Computed values

Task: estimate the DFT-HSE06 result for SbO2(OH) (P21/c).
Answer: theoretical minimum vertical gap between the valence and conduction bands 3.91 eV and theoretical E_g^SOC 3.92 eV